Simulation summary

formula	space group	functional	net magnetic moment μ [Bohr magnetons per atom]
Y5CoSn3	P63/mcm	DFT (PBE)	0.03